Computed values

the reaction CHNH2* → CHNH* + H* on Mo(321); optB88-vdW//rev-vdW-DF2 (remark: the same calculation in rev-vdW-DF2 missed its lab check); transition-state energy relative to the adsorbed reactant 0.85 eV